Formula; Space group; System; Method; Remark; Result
Zr3Si3N8; R3; neutral N vacancy (VN) (next to 2 Si), 28-atom supercell; GGA-PBEsol; -; "M_tot per cell 0.999 μB; highest spin magnetic moment among all atomic sites 0.093 μB"
w-indium nitride; -; neutral N self-interstitial (N_i), 36-atom supercell; r²SCAN; doubtful: the moment doesn't fit the electron count, so bands are partly filled on this k-mesh; "M_tot per cell 1.653 μB; highest spin magnetic moment among all atomic sites 0.340 μB"
ordered Sn0.2Si0.8C; Cm; neutral C vacancy (VC) (site 4 of 5), 30-atom supercell; r²SCAN; doubtful; M_tot per cell 2 μB
CsCuO2; Cmcm; Zn on the Cu site (ZnCu), doped with 25% zinc; r2SCAN+D3(BJ); -; "M_tot per cell 1 μB; highest spin magnetic moment among all atomic sites 0.162 μB"